Calculated properties

With DFT-PBEsol, we obtain for EuFe₂Si₂ in I4/mmm, No. 139 (remark: doubtful) a unit cell dimension a of 3.925 angstrom and a c of 9.767 angstrom.
With DFT-PBEsol, we obtain for lanthanum incorporated on the molybdenum sublattice (La_Mo) in VMoO₅ in P4/n, No. 85 (1 in every 4 substituted) a unit cell dimension a of 6.658 angstrom, a c of 4.302 angstrom, an average distance from the impurity site to the 4 nearest atoms of 2.281 angstrom and a volume change per atom of -0.634 %.
Calculations on ScPd₁₄Zn in P4/mmm, No. 123 with DFT (r2SCAN) yield a unit cell dimension a of 5.532 angstrom and a c of 7.846 angstrom.
With DFT (r2SCAN), we obtain for Rb₂LiAlH₆ in P3̄m1, No. 164 a unit cell dimension a of 5.873 angstrom and a c of 4.870 angstrom.
Calculations on Ca₂ZrPbO₆ in R3, No. 146 with DFT-PBEsol yield a unit cell dimension a of 5.684 angstrom, a c of 14.53 angstrom, a mass density of 5.816 g/cm³, a mean nearest-neighbour (NN) spacing of 2.137 angstrom and an average distance from Ca to its 6 nearest neighbors of 2.376 angstrom.
Calculations on Mg₅Zn₂In in Fmmm, No. 69 with DFT (r2SCAN) (remark: doubtful: the k-mesh, or the interpolation on it, may be too coarse) yield a unit cell dimension a of 9.908 angstrom and a b lattice parameter of 10.23 angstrom.
Calculations on zinc incorporated on the silicon sublattice (Zn_Si) in Zr₆FeSi₂ in P31m, No. 157 (1 in every 6 substituted) with DFT (r2SCAN) yield a unit cell dimension a of 7.569 angstrom, a c of 3.495 angstrom, an average distance from the impurity site to the 9 nearest atoms of 2.937 angstrom and a volume change per atom of 0.497 %.
Calculations on ordered Sr₀.₅Ca₀.₅Mg₂Pt in Pm, No. 6 with DFT (r2SCAN) yield a unit cell dimension a of 4.297 angstrom, a b lattice parameter of 8.112 angstrom, a c of 5.866 angstrom, a mass density of 5.368 g/cm³, a mean nearest-neighbour (NN) spacing of 2.826 angstrom and an average distance from Ca to its 13 nearest neighbors of 3.424 angstrom.
Calculations on silicon incorporated on the nitrogen sublattice (Si_N) (site 2 of 4) in AlB₂N₂P in P3m1, No. 156 (with 25% silicon) with r²SCAN+rVV10 yield a unit cell dimension a of 2.739 angstrom, a c of 20.02 angstrom, an average distance from the impurity site to the 3 nearest atoms of 2.094 angstrom and a volume change per atom of 4.504 %.
Calculations on iron incorporated on the vanadium sublattice (Fe_V) (site 1 of 2) in V₅RuGa₂ in P4̄m2, No. 115 (1 in every 20 substituted) with DFT (r2SCAN) yield a unit cell dimension a of 4.690 angstrom, a c of 4.794 angstrom, an average distance from the impurity site to the 14 nearest atoms of 2.727 angstrom and a volume change per atom of -0.914 %.
Calculations on zinc incorporated on the magnesium sublattice (Zn_Mg) (next to 3 Se and 1 Te) in Mg₂Cd₄Se₃Te₃ in Cm, No. 8 (1 in every 6 substituted) with DFT (r2SCAN) yield a unit cell dimension a of 16.45 angstrom, a b lattice parameter of 4.442 angstrom, a c of 10.58 angstrom, an average distance from the impurity site to the 4 nearest atoms of 2.573 angstrom and a volume change per atom of -0.785 %.
Calculations on La2Pd4Zn3In in P-4m2 with DFT (r2SCAN) yield a unit cell dimension a of 4.370 angstrom and a c of 10.57 angstrom.
Calculations on V₂NbMoTe₈ in Pmm2, No. 25 with r²SCAN+rVV10 yield a unit cell dimension a of 3.632 angstrom, a b lattice parameter of 13.75 angstrom and a c of 6.282 angstrom.
With DFT (r2SCAN), we obtain for VCrPd₁₄ in P4/mmm, No. 123 a unit cell dimension a of 5.498 angstrom and a c of 7.811 angstrom.
With DFT (r2SCAN), we obtain for arsenic incorporated on the sulfur sublattice (As_S) (site 2 of 3) in a sheet of HfPt₂S₃Se₃ (1 in every 9 substituted) a unit cell dimension a of 3.646 angstrom, a b lattice parameter of 18.21 angstrom, a thickness between the outermost atoms of 3.406 angstrom, an average distance from the impurity site to the 3 nearest atoms of 2.504 angstrom and an areal strain based on area per atom of -0.686 %.
With DFT (r2SCAN), we obtain for SrLaAsSe in R3m, No. 160 a unit cell dimension a of 4.420 angstrom and a c of 21.71 angstrom.